With the study of adsorption in HSE06+D4 (starting from r2SCAN's structures), we obtain for a CrAlZnSe₄(110) slab (space group Imma, orthorhombic) (slab: large) a NH₃ adsorption energy (HSE06+D4) of -1.40 eV.